[r2SCAN meta-GGA] Ta3SiGe5 (C2, no. 5): theoretical band gap E_g = 0.0 eV
[HISS] Y2ZnAl (Fm-3m, no. 225): theoretical band gap E_g = 0.0 eV
[EV93] NiTi2O5 (Cmcm, no. 63), (001)-oriented surface, 14.8 Å film: theoretical band gap E_g = 0.8 eV
[SOGGA11] Sr3CaPt2Pd (R3m): theoretical band gap E_g = 0.0 eV
[LAK] Zr4Pd4In2BiSb (I-4, no. 82): theoretical band gap E_g = 0.6 eV
[HSE12s] barium hexaboride (BaB6) (Pm-3m, no. 221): theoretical band gap E_g = 0.3 eV
[HSE06 hybrid DFT] Ba2WO3F4 (Cc, no. 9): theoretical band gap E_g = 5.2 eV
[GGA-PBEsol] Hf2CoCuGe2 (P3m1, no. 156): theoretical band gap E_g = 0.0 eV